Calculated properties

A P_{Se} center in tetragonal MgZnSe2 [P-4m2, no. 115] (an ordered alloy) was studied in DD-RSH-CAM (remark: this method missed its lab check on levels), where its emission width at 300 K (electron capture at charge 0) equals 0.43 eV.
Cd on Hf's site in 1T-HfS2 [P-3m1] was studied in HSE06 (remark: not converged with the cell's size; a charge may not be stable), where its emission width at 300 K (electron capture at charge -1) equals 0.32 eV.
A Ru_{i} center in rhombohedral BaTiO3 was studied in HSE06 (remark: a lower state may be missing; this method missed its lab check on levels), where its emission width at 300 K (hole capture at charge +2) equals 0.68 eV.
Within DD-RSH-CAM, a C_{Cd} center in zincblende CdTe [F-43m, no. 216] is found to have an emission width at 300 K (electron capture at charge +1) of 0.28 eV.
Within DD-RSH-CAM, Nb on Al's site in GaAl7N8 [Cm] (an ordered alloy, on the 4b site with 4 N neighbours at a mean 1.89 Å) is found to have an emission width at 300 K (hole capture at charge +1) of 0.66 eV.